nickel germanide Ni3Ge2 (P-6m2)
functional: DFT-r2SCAN
magnetic moment: 0.00 μB/atom